* amorphous InGaZnO₄ cooled from the melt at 270 K/ps, In atom (bonded to 5 O at 2.10 to 2.30 Å), defect-free, melt-quenched sample 5: LAK on r2SCAN geometries (remark: such values missed their lab check, which had only other elements; a learned potential made the glass) indium-115 quadrupolar coupling C_Q 198 MHz